DFT results

CaGaAsO (space group P63mc); HSE06; directionally averaged hole effective mass (harmonic mean) 0.229 m0
lithium copper oxide (Li5CuO4) (space group C2/m), (1 0 0)-oriented surface, film 6.7 angstroms in thickness; HSE06; theoretical Eg (direct) 2.389 eV
PtZn3 (space group I4/mmm); optPBE-vdW; density of states within about 0.2 eV of the Fermi energy 0.286 states/eV per atom
manganese iron silicide (Mn3Fe8Si5) (space group Pm-3m); optB86b-vdW; density of states within about 0.4 eV of the Fermi energy 0.678 states/eV per atom; spin polarization near EF 78.07 %; maximum site-projected spin moment 2.518 μB
Ti-Ga-Al compound Ti3GaAl2 (space group C2/m), (1 0 0)-oriented surface, film 4.2 angstroms in thickness; PBEsol; surface formation energy 2.3 J/m2
Mn-Fe-Ni compound MnFe2Ni3 (space group C2/m), (1 0 0)-oriented surface, film 3.7 angstroms in thickness; SOGGA; density of states within about 0.2 eV of the Fermi energy 1.242 states/eV per atom; spin polarization near EF -64.83 %; maximum site-projected spin moment 3.139 μB
U-Pt compound UPt (space group R-3m), (11-20)-oriented surface, film 5.7 angstroms in thickness; PBEsol; net magnetization 0.8 μ_B/atom
hexagonal MnCoGe, Ga-for-Ge substitution (GaGe), substituted fraction x = 1/12; PBEsol; ΔE_sub 0.1 eV
MnSn2 (space group I4/mcm); r2SCAN (remark: doubtful); total magnetic moment per cell 27.23 μB
ScAgSnS3 (space group Cmcm), (010) surface, 13.7 Å film; GAM; theoretical Eg (direct) 1.639 eV
BiSbSe2Cl2 (space group Pm); r²SCAN+D3(BJ); bulk modulus K 20 GPa
Mo-Co-Al compound MoCo3Al2 (space group P4/mmm); EAM (force field) (remark: doubtful: it relaxed to a cell whose proportions differ from the given one's by over 8%); average volume per atom 14 Å^3/atom
strontium calcium copper phosphide (SrCaCu2P2) (space group P-3m1), (11-20)-oriented surface, film 8.0 angstroms in thickness; PET-MAD-S 1.6 (machine-learned potential); surface formation energy 1.1 J/m2
Sc4Pt2CuZn (space group R-3m), (11-20) surface, 4.6 Å film; HSE06 (remark: doubtful: it includes the strain energy of another functional's geometry); surface formation energy 1.3 J/m2
Pt2PdCu3 (space group P4/mmm), neutral Pd-on-Cu antisite (next to 4 Cu and 8 Pt), 54-atom cell, from the pure elements; HSE06 (remark: doubtful: it includes the strain energy of another functional's geometry); formation energy 0.4 eV
Sr-Ni compound Sr2Ni3 (space group Immm), (1 0 0)-oriented surface, film 4.2 angstroms in thickness; r2SCAN; surface formation energy 0.9 J/m2